Simulation summary

iron palladium [I41/amd, No. 141], (001) in-plane biaxial strain of +1%, no out-of-plane cell relaxation | LDA | magnetic moment 1.57 μ_B/atom; vs measured: unstrained FePd (disordered fcc, Fm-3m): saturation moment per atom 1.5 μB (298 K, atomically disordered)